SiH3(NiPr2) adsorbed on bare CoSi2(111), ending in a Si-Co-Si trilayer, coverage 0.91 per nm², intact by r²SCAN+rVV10 (remark: at best metastable, as a reacted form is lower in r2SCAN+rVV10) => length of the shortest adsorbate-to-surface H-Si bond 1.74 Å, largest change in silicon-hydrogen bond length on adsorption 0.089 Å, largest change in silicon-nitrogen bond length on adsorption -0.022 Å, largest change in carbon-nitrogen bond length on adsorption 0.010 Å
amorphous SiO2 with 4.1 OH/nm², reaction O-H* + RuCpEt(CO)2 → O-Ru(C5H5)(CO)2* + C2H6 (RuCpEt(CO)2 = dicarbonyl(cyclopentadienyl)(ethyl)ruthenium), in-plane cell area 1.45 nm² by optB88-vdW//r²SCAN+rVV10 (remark: not checked against measurements; one patch of a glass that a learned potential made; the slab has a lower form) => ΔE_rxn (separated reactants → adsorbed products) -1.66 eV, E(separated products) − E(separated reactants) -1.42 eV, by-product desorption energy 0.24 eV
amorphous indium-zinc oxide (5:1 In:Zn), O atom (bonded to 2 In and 2 Zn; 4.00 Å from the defect) at an O vacancy (charge +2; the missing O was bonded to 4 In and 1 Zn; nearest metals Zn at 2.2 Å, In at 2.5 Å, In at 2.6 Å, In at 2.7 Å and In at 2.8 Å) by HSE06 on r²SCAN geometries (remark: such values missed their lab check; a learned potential made the glass; the sign means little, as η is near 1) => NQCC C_Q for ¹⁷O -2.12 MHz
bare Ru(0001) slab, reaction Hf(NMe2)4 → C8H23HfN4* + H* (by C-H scission; Hf(NMe2)4 = tetrakis(dimethylamido)hafnium) at a full inhibitor layer of thiophene (bound by thiophene → C4H4S*; 2.5 per nm²), less one molecule per cell,, in-plane cell area 1.57 nm² by r²SCAN+rVV10 => Bader atomic charge of the Ru atom taking part in the reaction, at the transition state 0.08 e, Bader atomic charge of the C atom taking part in the reaction, at the transition state 0.17 e, Bader atomic charge of the H atom taking part in the reaction, at the transition state -0.05 e
AlN(0001) with three NH2 and one NH3 per four surface Al atoms, reaction N-H* + MoOF4 → N-MoOF3* + HF, in-plane cell area 1.00 nm² by r²SCAN+rVV10 (remark: this method missed its lab check on barriers; an unconfirmed saddle; other bonds change too; the polar slab has an unscreened field; the saddle may be that of another motion) => transition-state energy relative to the separated reactants -0.42 eV
gaseous IrH(PF3), name: hydrido(trifluorophosphine)iridium by ωB97M-V//ωB97X-D3(BJ) => energy of the relaxed cation relative to the cation at the neutral geometry -0.28 eV, E(anion//anion) − E(anion//neutral) -1.04 eV
reaction 2 TiAl(s) + TiCl4(g) → TiAl2(s) + 2 TiCl2(s) by rev-vdW-DF2 (remark: this method missed its lab check, putting depositions too far uphill) => ZPE-uncorrected reaction energy (electronic energies only) -1.79 eV, Gibbs free energy change at 200 °C for gaseous reactants and products each at 1 bar -0.57 eV, Gibbs free energy change at 300 °C for gaseous reactants and products each at 1 bar -0.33 eV, Gibbs free energy change at 400 °C for gaseous reactants and products each at 1 bar -0.10 eV
cyclo[CCHCHCHCH] adsorbed on Si-terminated tetragonal MoSi2(112) by r²SCAN+rVV10//rev-vdW-DF2 (remark: the same calculation in rev-vdW-DF2 missed its lab check) => energy of formation from CH4(g) and H2(g) 6.11 eV
*CH2CNH → *CHCNH + *H over Rh(111) by optB88-vdW//rev-vdW-DF2 (remark: not checked against measurements) => reaction energy with each species adsorbed separately 0.22 eV
amorphous InGaZnO4, O atom (bonded to 2 Ga and 1 Zn; 2.71 Å from the defect) at interstitial H (charge +1; as a hydroxyl; nearest metals Zn at 2.3 Å, Zn at 2.6 Å, Zn at 2.6 Å, Zn at 2.7 Å and Ga at 2.8 Å) by r2SCAN (remark: such values missed their lab check; a learned potential made the glass) => NQCC C_Q for ¹⁷O 5.22 MHz, quadrupole asymmetry parameter η 0.80
Ni_5 cluster on graphene, prior to any reaction with the substrate by rev-vdW-DF2 (remark: the same calculation in r2SCAN+rVV10 missed its lab check) => energy of the heaped or upright form less the flat-lying form -0.95 eV
electron-attachment-induced cleavage of vapor-phase NiBr2 into neutral NiBr and the atomic bromine anion by B2GP-PLYP-D3(BJ)//ωB97X-D3(BJ) (remark: not checked against measurements) => thermodynamic threshold energy at 0 K -0.60 eV
layered hexagonal ZnO doped with 8.33 cat% Sr, held flat, zero stress, one Zn44Sr4O48 special quasirandom structure (SQS) by HSE06 on r²SCAN+rVV10 geometries (remark: this method missed its lab check) => computed Eg (counting any defect levels) 2.79 eV
the gas-phase dissociative electron attachment e⁻ + IrF2Cl → IrF2⁻ + Cl by B2GP-PLYP-D3(BJ)//ωB97X-D3(BJ) (remark: not checked against measurements) => thermodynamic threshold energy at 0 K -0.22 eV
GaN, Sb replacing Ga, total magnetic moment 1 μB for q = +1 and 0 μB for q = 0 by r2SCAN (remark: such values missed their lab check) => E(q = +1, Req of q = 0) − E(q = +1, Req of q = +1) 1.28 eV
neodymium-doped tetragonal HfO2 (space group P42/nmc) with Nd on 18.8% of its cation sites and compensating vacancies on 4.69% of its O sites, zero stress, one Hf26Nd6O61 special quasirandom structure (SQS) by r²SCAN+rVV10 (remark: not checked against measurements; the tetragonal cell is distorted, and is tetragonal only on average; nearer to cubic than to tetragonal) => isotropic aggregate bulk modulus, (KV + KR)/2 177 GPa, Hill shear modulus, GH 74 GPa